| formula | symmetry | functional | remark | maximum zone-center phonon frequency (no LO-TO splitting) [1/cm] |
|---|---|---|---|---|
| PtCu3 | Pm-3m | PET-OMat-S (machine-learned potential) | without LO-TO splitting | 225 |